| crystal | space group | method | remark | result | measured |
|---|---|---|---|---|---|
| VTiO<sub>4</sub> | Pmmm | CHGNet 0.3.0 (machine-learned potential) | - | B<sub>0</sub> 184 GPa | - |
| B5N3P2 | R3m | PBEsol | - | theoretical band gap 0.00 eV | - |
| AgF<sub>2</sub> | P4<sub>2</sub>/mnm | revPBE | - | DOS within ~0.2 eV of E<sub>F</sub> 0.601 states/eV per atom | - |
| rutile VO<sub>2</sub> | P4<sub>2</sub>/mnm | r2SCAN | doubtful: it includes the strain energy of another functional's geometry | formation energy from the elements -2.64 eV per atom | formation enthalpy -713 kJ/mol (tetragonal) |